Simulation summary

r2SCAN meta-GGA run on CaBe2As2 in P-3m1, at 600 K finished: size of cubic forces relative to harmonic forces in per cent for classical thermal motion = 28, percent of heat-carrying phonon scattering due to four-phonon processes = 21, coherence contribution to lattice thermal conductivity in percent = 2
HSE06+SOC run on Y₄Ti₃O₁₂ in P-1, hole transport finished: maximum PF/τ at room temperature = 5.7 ×10¹⁰ W/(m K² s), maximum PF/τ at 600 K = 7.7 ×10¹⁰ W/(m K² s), maximum PF/τ at 900 K = 7.7 ×10¹⁰ W/(m K² s)
r2SCAN meta-GGA run on Li3AlN2 in Ia-3 finished: one-dimensional r.m.s. amplitude of vibration of lithium atoms at 298 K = 0.093 Å, one-dimensional r.m.s. amplitude of vibration of aluminum atoms at 298 K = 0.058 Å, one-dimensional r.m.s. amplitude of vibration of nitrogen atoms at 298 K = 0.065 Å
r²SCAN+SOC run on Cu3TaTe4 in P-43m (remark: The undoped crystal's own electrons and holes change the coefficient by 10 μV/K or more up to 10¹⁸ per cm³ at 900 K, and the second set's often at heavier doping and lower temperature too. Those values hang on the gap, and on giving electrons and holes the same relaxation time. r2SCAN usually makes a gap too narrow. HSE06 gives these bands a gap of 1.58 eV) finished: undoped electrical conductivity over relaxation time at 600 K = 0.00012 ×10¹⁸ per Ω m s, undoped electrical conductivity over relaxation time at 900 K = 0.0087 ×10¹⁸ per Ω m s
r2SCAN meta-GGA run on Cu2AlBS4 in I-4 finished: temperature coefficient of the conduction band edge at room temperature (fixed lattice) = -0.23 meV/K, CBM ZPR (fixed lattice) = -64 meV, phonon-induced CBM shift at room temperature in a fixed cell = -109 meV
r2SCAN meta-GGA run on lanthanum oxide bromide (LaOBr) in P4/nmm, at T = 600 K finished: median heat-carrier MFP = 9.1 nm, median vg of heat-carrying phonons = 2.5 km/s, median lifetime of heat-carrying phonons = 3.7 ps
r2SCAN meta-GGA run on Na₄WO₅ in P-1 finished: maximum polar-mode LO frequency ωLO = 796 cm^-1
r2SCAN meta-GGA run on EuFe₂P₂ in I4/mmm (remark: In frozen waves, with the same functional and other k-points, the mode nearest to the one at 180 cm⁻¹ lies at 202, so that frequency is doubtful) finished: frequency-pressure slope of the highest phonon mode = 6.5 cm-1/GPa, Gruneisen parameter of the highest phonon mode = 1.10, minimum mode Grüneisen parameter for frequencies at or above 50 cm-1 = 0.66, B = 62 GPa